DFT results

When cubic Sc3GaC (scandium gallium carbide) in Pm-3m is calculated with PBEsol, the Hill-averaged shear modulus G_H is 91.13 GPa, the polycrystalline Young's modulus (Hill) is 213.5 GPa, the elastic constant C11 is 249.4 GPa, the elastic constant C12 is 37.73 GPa, the elastic constant C44 is 82.46 GPa and the Hill-averaged Poisson ratio is 0.171.
We ran PBEsol on tetragonal Pb2SnTiO6 (lead tin titanium oxide) in P4mm and found that its heat of formation is -1.95 eV per atom.
When monoclinic Zn4S3Te in Cm (P = 2 GPa) is calculated with PBE+D3(BJ), the theoretical VBM–CBM gap is 0.88 eV.
When rhombohedral SrFe3O4 (strontium iron oxide) in R-3c is calculated with PBE+U, the heat of formation is -1.81 eV per atom.